PBEsol on r2SCAN geometries predicts that Ga substituted at the Ni position in non-crystalline Ni50Ta50 (mean over sites) (remark: not checked against measurements; a learned potential made the glass; only 2 sites gave a value) has a ΔE_sub, reference: bulk Ga, bulk Ni of 0.03 eV.